{"formula": "diamond cubic Si", "sg": "Fd-3m", "case": "interstitial Pt, charge +1, spin 1/2, about C2h symmetry, nucleus: Si with 4 Si at 2.35 to 2.37 Å, 3.75 Å from the atom with the most spin, mean of 4 alike", "xc": "hybrid DFT (HSE06)", "remark": "probably depends on the cell's size; the isotropic part lacks core polarization", "isotropic ²⁹Si hyperfine coupling a [MHz]": -5.40, "axial ²⁹Si hyperfine coupling b (A∥ = a + 2b) [MHz]": -1.78}
{"formula": "4H-SiC", "sg": "P63mc", "case": "Ni on Si's site, 4H polytype, charge -1, spin 3/2, on the hexagonal site of Si, about C3v symmetry, nucleus: Si with 4 C at 1.85 to 1.90 Å, 3.08 Å from the atom with the most spin, mean of 3 alike", "xc": "PBEsol on HSE06 geometries", "remark": "the isotropic part lacks core polarization", "isotropic ²⁹Si hyperfine coupling a [MHz]": -2.13, "axial ²⁹Si hyperfine coupling b (A∥ = a + 2b) [MHz]": -0.62}